Computed values

formula, space group, case, functional, result
magnesium tin oxide (MgSnO2), "R-3m, no. 166", lattice parameters set to MgZnO2 values, WC, calculated band gap 0.0 eV
intermetallic Cu5NiSn2, "Amm2, no. 38", pressure: 5 GPa, LDA, density of states at the Fermi level 0.374 states/eV per atom
hafnium tantalum nitride (HfTa2N3), "P-3m1, no. 164", -, PET-OMat-S (machine-learned potential), elastic constant C44 162.3 GPa; Poisson's ratio (Hill average) 0.373; longitudinal speed of sound in a polycrystal 5.199 km/s; transverse speed of sound in a polycrystal 2.338 km/s; elastic Debye temperature 352.3 K
strontium rhodium oxide (Sr2RhO4), "I4/mmm, no. 139", -, PBEsol, volume 13 Å³/atom